{"formula": "gaseous AlH2Ph", "case": "name: dihydrido(phenyl)aluminium", "xc": "ωB97M-V//ωB97X-D3(BJ)", "E(cation//cation) − E(cation//neutral) [eV]": -0.24, "change in anion energy upon geometry optimization from the neutral structure [eV]": -0.12}